{"compound": "4H-SiC", "space_group": "P63mc", "system": "F on C's site next to a vacancy of Si, 4H polytype, charge -2, spin 1/2, on the hexagonal site of Si and the quasi-cubic site of C, about C1 symmetry, nucleus: C with 3 Si at 1.78 to 1.79 Å, 3.35 Å from the atom with the most spin", "method": "DD-PBE0 on HSE06 geometries", "A_iso(¹³C) [MHz]": 22.9, "dipolar part of the ¹³C hyperfine interaction, (A∥ − A_iso)/2 [MHz]": 6.51, "Voronoi spin population of the atom [electrons]": 0.070}